Within r2SCAN+U, Mn4MgSi8O22 [P1] is found to have a me* along c of 5.6 mₑ.

RuCoSr3O6 [C2/c] was studied in r2SCAN+U, where its conduction-band effective mass along b equals 4.4 mₑ and its electron effective mass perpendicular to the bc plane equals 4.5 mₑ.

Sb2OF8 [C2/m] was studied in r2SCAN+rVV10, where its conduction-band effective mass along b equals 0.54 mₑ, its effective electron mass at 4° to the a direction equals 0.62 mₑ and its electron effective mass along a direction 4° from the reciprocal axis c* equals 1.4 mₑ.

WSi2O6 [C2/c] was studied in r2SCAN+U, where its me* along c equals 7.8 mₑ and its conduction-band effective mass along b equals 15 mₑ.

Within r2SCAN, K2N2SO5 [Pnma] is found to have a me*[100] of 5.7 mₑ, a me* along c of 6.2 mₑ and a conduction-band effective mass along b of 38 mₑ.

Within r2SCAN+U, VCr2AlO6 [R3] is found to have an ab-plane effective electron mass of 8.7 mₑ.

Within r2SCAN+U, Co3OF5 [P-1] is found to have an effective electron mass at 17° to the [1−10] direction of 4.0 mₑ, an effective electron mass at 10° to the c direction of 11 mₑ and an effective electron mass at 20° to the [110] direction of 26 mₑ.

Within r2SCAN+U, Mo2InCaO8 [I-4] is found to have an ab-plane effective electron mass of 3.5 mₑ and a me* along c of 29 mₑ.